Simulation summary

crystal, space group, theory, colour CIELAB (L*), colour CIELAB (a*), colour CIELAB (b*), colour CIELAB (C*)
Ga₃PtBa₄, Pmm2, r2SCAN meta-GGA, 74, 0.00, 4, 4
Zn₃Rh₂Hf₃, P6̄2m, r2SCAN meta-GGA, 77, 6, 0.00, 6
AuLaN, P4/nmm, r2SCAN meta-GGA, 65, 1, 7, 8
ZnRh₃La₃, Cmcm, r2SCAN meta-GGA, 77, 2, 2, 3